Computed values

With RPBE, we obtain for Cu GB diffusion in fcc Au (along the Σ7 (321)[-111] symmetric tilt GB) (remark: the same calculation in r2SCAN missed its lab check) an Em(Cu_Au–V_Au) along [-111] of 0.35 eV and an Em(Cu_Au–V_Au) along [1-45] of 0.41 eV.